Simulation summary

| Compound | Space group | Case | Theory | Remark | Result |
|---|---|---|---|---|---|
| LuCd | - | (110) film, about 13 Å thick | GGA-PBEsol | - | density of states within about 0.2 eV of the Fermi energy 0.902 states/eV per atom |
| rhombohedral Sc2Ru3Ni | No. 166 | Mn(Sc) defect, sublattice concentration 1/8 | HSE | - | substitutional energy 1.39 eV |
| hexagonal ordered CrW0.5Mo0.5N2 | No. 187 | - | GGA-PBEsol | - | incompressibility 376 GPa |
| monoclinic Fe2Pt5Ni5 | No. 12 | - | SOGGA | - | density of states within about 0.4 eV of the Fermi energy 1.196 states/eV per atom; spin polarization ratio near the Fermi energy -35.72 %; highest spin magnetic moment among all atomic sites 2.987 μB |
| monoclinic Cd3Zn4S7 | No. 8 | neutral Vac(Zn) defect (site 4 of 4), 28-atom supercell, elemental reference states | HSE | doubtful: it includes the strain energy of another functional's geometry | E_f 5.51 eV |
| hexagonal La2RhAs2 (11-20) | No. 194 | 6.4 Å thin film | r2SCAN+rVV10 | - | electron work function 3.56 eV |
| tetragonal La5Cu4Zn (110) | No. 123 | 7.6 Å thin film | HSE | - | computed VBM–CBM gap 0.00 eV |
| tetragonal Sc3Ru2Al | No. 123 | - | r2SCAN+SOC | - | computed VBM–CBM gap 0.00 eV |